amorphous In-Ga-Zn-O (In:Ga:Zn = 2:1:1), Ga atom (neighbours O at 1.84, 1.89 and 1.95 Å; nearest metal In at 2.97 Å; 1.75 Å from the defect) with the most spin in its sphere at an O vacancy with one H 2.0 Å away (charge 0; as H on metal; the missing O was bonded to 1 In, 1 Ga and 1 Zn; the metals nearest to the vacant site are Ga at 1.7 Å, In at 2.3 Å, Zn at 2.6 Å, Zn at 2.9 Å and Ga at 3.4 Å)
functional: r2SCAN
remark: a learned potential made the glass; this form is never the stable one in HSE06
integrated s spin density within the atom's PAW sphere: 0.131 electrons
np↑ − np↓ within the atomic PAW sphere: 0.123 electrons
local d spin magnetization in the PAW sphere: 0.000 electrons

hydroxylated (101) face of α-cristobalite SiO2 with 4.9 OH nm⁻² present as single silanols, band of the Hf-O stretch of O bonded to Hf and Si (mixed with the Hf-O stretch of OH bonded to Hf; one mode per cell) at the reacting site after the step Hf-O-H* + SiH(NMe2)3 → Hf-O-SiH(NMe2)2* + HNMe2 (earlier: HfCl4 binds at O-H and loses Cl as HCl, then H2O replaces the grafted group's Cl with OH, releasing HCl (three times)), 1.6 nm² cell
functional: PBEsol
remark: the product may have lower forms
mean length of the bonds involved in the stretch: 2.067 Å

w-AlN, nitrogen vacancy neighboring an yttrium atom occupying an aluminum lattice site, charge +2, spin 1/2, about Cs symmetry, nucleus: Al with 4 N at 1.86 to 1.91 Å, 2.92 Å from the atom with the most spin, mean of 2 alike
functional: DD-PBE0 on HSE06 geometries
e²qQ/h of ²⁷Al: -3.88 MHz
spin density integrated over the atom's Voronoi cell: 0.003 electrons

Ru(10-10) with 1.1 Cl per nm² on its terrace, etch step *RuOCl + *Cl → RuOCl2(g) (the Ru is an adatom, and takes Cl from the terrace), 0.92 nm² cell
functional: transition-state theory on RPBE//r²SCAN+rVV10
remark: not checked against measurements; its electronic state is in doubt; r2SCAN+rVV10's magnetism here may be an artefact; the products lie above the transition state
log10 of the rate coefficient for barrier crossing in s⁻¹ at 25 °C: 5.3
log10 of the rate coefficient for barrier crossing in s⁻¹ at 250 °C: 8.5
log10 of the rate coefficient for barrier crossing in s⁻¹ at 600 °C: 10.2

amorphous In-Ga-Zn oxide (In:Ga:Zn = 5:1:6), O atom (bonded to 2 In, 1 Ga and 1 Zn at 1.86 to 2.35 Å), defect-free, quenched sample 5
functional: r2SCAN
remark: such values missed their lab check; a learned potential made the glass
oxygen-17 quadrupolar coupling C_Q: 2.74 MHz
electric field gradient asymmetry parameter: 0.84

N(CH3)3 adsorbed on Al/Cu-terminated η2-CuAl(001) (axes b < c < a)
functional: rev-vdW-DF2
remark: this method missed its lab check on binding energies
adsorption free energy in the harmonic approximation at 200 °C and 10 Pa: 0.06 eV
adsorption free energy in the harmonic approximation at 300 °C and 10 Pa: 0.31 eV
adsorption free energy in the harmonic approximation at 400 °C and 10 Pa: 0.56 eV

wurtzite CdSe, nickel atom occupying a cadmium lattice site
functional: DD-RSH-CAM
distance between Ni and its nearest neighbor Se in the 0 charge state: 2.49 Å
off-center distance of the Ni dopant, charge state 0: 0.08 Å

protolytic elimination of HCl from WO(NH2)2Cl2 + NH3 to form WO(NH2)3Cl in the gas phase
functional: transition-state theory with Eckart tunneling on CCSD(T)//ωB97X-D3(BJ)
remark: the same calculation in ωB97M-V missed its lab check on rates; its basis overbinds saddles with such heavy atoms, so the barrier is probably too low
log10(k∞/cm³ molecule⁻¹ s⁻¹) at 100 °C: -19.1
log10(k∞/cm³ molecule⁻¹ s⁻¹) at 200 °C: -17.9
log10(k∞/cm³ molecule⁻¹ s⁻¹) at 300 °C: -17.1
log10(k∞/cm³ molecule⁻¹ s⁻¹) at 400 °C: -16.5

gallium zinc oxide (amorphous, 2 Ga per 1 Zn), O atom (bonded to 2 Ga and 1 Zn; 3.19 Å from the defect) at interstitial H (charge -1; as H on metal; nearest metals Ga at 1.6 Å, Ga at 3.3 Å, Ga at 3.4 Å, Ga at 3.5 Å and Ga at 3.5 Å)
functional: LAK on r²SCAN geometries
remark: such values missed their lab check; a learned potential made the glass; usually not the lowest form at this charge; the sign means little, as η is near 1
oxygen-17 quadrupolar coupling C_Q: 4.53 MHz

ZrB2 (space group P6/mmm), interstitial carbon atom, under 1 bar each of CH4 and H2, if no compound forms
functional: RPBE on rescaled r²SCAN geometries
remark: not checked against measurements
log10 of the carbon solubility (atoms per host atom) at 100 °C: -68.5
log10 of the carbon solubility (atoms per host atom) at 400 °C: -35.7
log10 of the carbon solubility (atoms per host atom) at 800 °C: -20.3

monoclinic ZrO2 (space group P2_1/c), silicon atom occupying a zirconium lattice site neighboring a niobium atom occupying a zirconium lattice site, charge +1, atom: Nb with 7 O at 1.93 to 2.26 Å, part of the defect
functional: PBEsol ΔSCF on r²SCAN geometries
remark: such values missed their lab check, which had only other elements
Nb 3d BE shift referenced to the niobium-on-zirconium defect with charge +1: -0.32 eV

CdTe (space group F-43m), in compression along [111], other stresses relaxed
functional: PBEsol
remark: past the first instability in r2SCAN
compressive Cauchy stress at a compressive strain of 24.5%: 8.12 GPa
compressive Cauchy stress at a compressive strain of 25%: 8.15 GPa
compressive Cauchy stress at a compressive strain of 26%: 8.13 GPa
compressive Cauchy stress at a compressive strain of 28%: 7.94 GPa

gaseous SiH3(NEtMe), name: (ethylmethylamino)silane
functional: binary-encounter-Bethe (BEB) theory on G0W0 levels//ωB97X-D3(BJ)
remark: not checked against measurements
electron-impact ionisation rate coefficient for Maxwellian electrons at kT = 2 eV: 3.8e-16 m³/s
electron-impact ionisation rate coefficient for Maxwellian electrons at kT = 3 eV: 3.1e-15 m³/s
electron-impact ionisation rate coefficient for Maxwellian electrons at kT = 5 eV: 2e-14 m³/s
electron-impact ionisation rate coefficient for Maxwellian electrons at kT = 10 eV: 1.1e-13 m³/s

indium zinc oxide (amorphous, 1 In per 5 Zn), Zn atom (bonded to 4 O; to 3 O without the defect; 3.71 Å from the defect) at interstitial H (charge -1; as H on metal; nearest metals Zn at 1.7 Å, Zn at 1.7 Å, Zn at 1.7 Å, Zn at 3.3 Å and Zn at 3.4 Å)
functional: r2SCAN
remark: not checked against measurements; a learned potential made the glass; usually not the lowest form at this charge; without the cell's charged background, about 0.2 eV higher per unit of positive charge; with the core hole its sign may differ
Zn 1s BE shift (initial state only) vs. mean Zn BE of the defect-free film: 0.00 eV
initial-state Zn 1s core-level binding energy shift relative to the same atom in the defect-free structure: -0.45 eV

T-phase (P42/nmc) Hf0.5Zr0.5O2 (001) film with 6 layers of metal ions and vacuum on both sides, indexed on a 3.6 × 3.6 × 5.2 Å cell, Hf and Zr in alternate planes, with 1 × (O added as a peroxide) on each face per 26 Å² cell
functional: HSE06 on r²SCAN+rVV10 geometries
remark: not checked against measurements; it may have no barrier to the lower form; only metastable
surface energy σ (mean of both faces, relative to the crystal and free O2 at 0 K): 1.45 J/m²
ΔE vs. bulk m-phase (P21/c) and free O2 at 0 K: 510.2 meV per cation
absolute vacuum-level difference between the two surfaces: 0.00 eV

hydroxylated monoclinic HfO2(-111) surface bearing 2.3 terminal OH and 2.3 bridging OH per nm², reaction O-H* + O-GaMe2* → (O)2GaMe* + CH4 (later ligand exchange; following O-H* + GaMe3 → O-GaMe2* + CH4; the grafted Ga is bonded to one O and one OH of the surface), 1.31 nm² cell
functional: r²SCAN+rVV10
zero-point vibrational energy correction to the activation barrier: -0.13 eV
ZPVE correction to the reaction energy to the separated products: -0.04 eV

Mn_4/TiC(100) (clean surface), lowest heaped or upright form
functional: r²SCAN+rVV10
closest Mn···Mn contact within the cluster: 2.50 Å
min. distance to a surface carbon atom: 1.93 Å
overall charge state of the cluster from Bader charge analysis: 1.07 e
net spin magnetisation of the cluster by Hirshfeld partitioning: 1.0 μB
metal–support adhesion energy of the whole cluster, with the free cluster held in its adsorbed shape (positive if bound): 6.40 eV

β-Si3N4(0001) covered with NH2 (6.0 nm⁻²) and NH (6.0 nm⁻²), band of the Si-N stretch of NH2 bonded to Si (mixed with the motion of the slab's own bonds; 4 modes per cell) at the reacting site before the step N-H* + HfCl4 → N-HfCl3* + HCl, 1.5 nm² cell
functional: PBEsol
remark: not checked against measurements; rough, from few k-points
in-plane infrared intensity Ix + Iy per cell: 400 km/mol

an extra F atom in amorphous Ru37Ta37N26, mean over cells, no tunneling
functional: RPBE + harmonic transition-state theory on rescaled r²SCAN geometries and vibrations
remark: not checked against measurements; mostly host atoms move at a saddle, so the prefactor is poor; a most stable site has a host atom moved to another place, and a lower one may have been missed; for H in metallic glasses such barriers are mostly above the measured ones; a learned potential made the glass; may be off by several orders of magnitude
decimal logarithm of diffusivity D in m²·s⁻¹ at T = 25 °C: -52.3
decimal logarithm of diffusivity D in m²·s⁻¹ at T = 100 °C: -43.1
decimal logarithm of diffusivity D in m²·s⁻¹ at T = 400 °C: -26.9

tetragonal SrTiO3 (space group I4/mcm), Rh on Ti's site, charge 0, spin 1/2, about C1 symmetry, nucleus: Rh with 6 O at 1.93 to 2.01 Å, part of the defect and with the most spin
functional: PBEsol on HSE06 geometries
remark: some of the distortion may be the host's own
spin density integrated over the atom's Voronoi cell: 0.533 electrons

bare InP(111)A(2×2) slab, reaction PH2C(CH3)3(g) → PHC(CH3)3* + H* (dissociative adsorption; PHC(CH3)3 goes to the In atom and H to the P atom) at two bonded surface atoms (bare In and bare P), 1.80 nm² cell
functional: transition-state theory on rev-vdW-DF2//r²SCAN+rVV10
remark: r2SCAN+rVV10 missed its lab check on barriers
log10(k/s⁻¹) from the adsorbed state at 400 °C: 5.4
log10(k/s⁻¹) from the adsorbed state at 550 °C: 6.7
log10(k/s⁻¹) from the adsorbed state at 700 °C: 7.7

amorphous In-Ga-Zn-O (In:Ga:Zn = 10:1:1), In atom (with a share of the trapped electrons; neighbours O at 2.15, 2.17 and 2.22 Å; nearest metal In at 2.98 Å; 1.74 Å from the defect) at an O vacancy holding one H (charge -1; as H on metal; the missing O was bonded to 4 In; nearest metals In at 1.7 Å, In at 1.9 Å, In at 2.6 Å, In at 2.6 Å and In at 4.0 Å)
functional: LAK ΔSCF on r²SCAN geometries
remark: not checked against measurements; a learned potential made the glass; it may ionize in a larger cell; metals trap two of the electrons, and in HSE06 such forms are almost never as stable as charge +1; without the cell's charged background, about 0.2 eV higher per unit of positive charge
In 3d XPS binding energy shift vs. the mean over In atoms in the defect-free film: -0.11 eV

SiH4* → SiH3* + H* on acac-precovered Ir(111) (1.9 acac/nm²), 1.61 nm² cell, acac: acetylacetonate
functional: harmonic transition-state theory on RPBE//rev-vdW-DF2
remark: an adsorbed state may be short-lived; it may split as it lands; the path may rise further; only an estimate, as no saddle converged; the reactant is unbound in this method, so this means little
200 °C forward rate constant, log10(k/s⁻¹): 8.7
300 °C forward rate constant, log10(k/s⁻¹): 9.2
400 °C forward rate constant, log10(k/s⁻¹): 9.5

initially bare GaAs(110), after adsorbing 3.0 F per nm², reaction F(g) → F(surface), 1.35 nm² cell
functional: rev-vdW-DF2//r²SCAN+rVV10
remark: r2SCAN+rVV10 missed its lab check on metals; a rebuilt layer, which a real surface needn't reach
mean energy change of the reaction on going from zero to this coverage: -4.62 eV

pristine TiN(100), Si atom (bonded to 4 O, and to N of the surface) of intact adsorbed Si(OEt)4, coverage 0.86 per nm²
functional: r²SCAN on r²SCAN+rVV10 geometries
remark: the hole is probably overscreened in this small cell
Bader charge of Si with the core hole (hole charge included): 2.94 e
increase in the adsorbate's Bader electron population with the core hole (an overestimate of the charge transfer): 0.87

SiC (polytype 3C, space group F-43m, dopant O, Si-site dopant occupancy 3.12%, concentration 1.5×10²¹ cm⁻³), periodic array of neutral dopants, at the undoped r2SCAN lattice, site symmetry mm2, no spin-orbit coupling
functional: r2SCAN
remark: not checked against measurements
computed lowest majority-spin in-gap impurity band centre, E − E_VBM: 0.05 eV
computed E_min(IB, majority spin) − E_VBM for the lowest in-gap impurity band: -0.15 eV
computed lowest spin-majority gap impurity band, upper edge above the VBM: 0.16 eV
occupation of the lowest majority-spin impurity-derived band between the VBM and CBM: 100 %
O character of the lowest majority spin in-gap impurity band: 15 %
O neighbor projection of the lowest majority-spin in-gap impurity band: 37 %

CoSi (space group P2_13), B20 structure, in tension along [110], other stresses relaxed
functional: r2SCAN
ε_trans (⊥ load, ⊥ [001]) at ε_axial = +13.2%: -3.4 %
ε_trans (⊥ load, ⊥ [001]) at ε_axial = +15%: -4.4 %

the gas-phase ligand exchange TiI4 + Ga(CH3)3 → Ti(CH3)I3 + Ga(CH3)2I
functional: ωB97X-D3(BJ)
ΔSTS (298 K, 1 bar, singlet, step 1 of 2, vs. separated reactants): -177.1 J/(mol K)
ΔZPVE (TS minus isolated reactants, singlet PES, step 1 of 2): 5.2 kJ mol⁻¹

[Y(C2O4)(OH)(H2O)5] in aqueous solution, dodecahedral, singlet, ligand bound by 2 carboxyl O; ligand, in any protonation state: oxalate
functional: ωB97M-V/SMD//B3LYP-D4 with 12 explicit outer waters
total charge on the outer waters from IAO population analysis: 0.07 e

splitting of surface-bound AlH(CH3)2 into surface-bound Al(CH3)2 and H on the Al/Ir-terminated (110) face of IrAl already carrying 9.8 adsorbed fluorine atoms per square nanometer, 1.02 nm² cell
functional: r²SCAN+rVV10//rev-vdW-DF2
remark: this method puts whole depositions too far uphill; the surface itself rearranges; the layer rearranges into a higher form than its reference, and a lower one may exist; an adsorbed state may be short-lived; it may split as it lands; the layer has a lower arrangement that the search missed; the search may have missed a lower arrangement of the layer; may include a further rebuilding of the surface
reaction energy for separately adsorbed reactants and products: 0.13 eV

layer of H atoms adsorbed on the Pd(111) surface, 10.1 H atoms/nm²
functional: r²SCAN+rVV10 on rescaled rev-vdW-DF2 geometries
remark: the same calculation in rev-vdW-DF2 missed its lab check on pure metals
mean E_ads per H vs. ½ H2(g), negative = exothermic: -0.65 eV

normal spinel Al2MgO4, lithium atom occupying an aluminum lattice site
functional: DD-RSH-CAM
PL FWHM (300 K, electron capture, initial charge -1): 0.87 eV